clean cobalt (0001) surface, reaction [C4H10O3P]* + Ru(tmm)(CO)3 → [C4H10O3P]Ru(tmm)(CO)2* + CO (Ru(tmm)(CO)3 = tricarbonyl(trimethylenemethane)ruthenium) at a full inhibitor layer of butylphosphonic acid (bound by BuPO3H2 → PC4H10O3* + ½ H2; 5.4 per nm²), less one molecule per cell,, 1.47 nm² supercell by optB88-vdW//r²SCAN+rVV10 (remark: not checked against measurements; an unconfirmed saddle; the top may be a constrained point on the way into the layer) -> transition-state energy relative to the separated reactants 2.94 eV, activation barrier from the adsorbed state 3.81 eV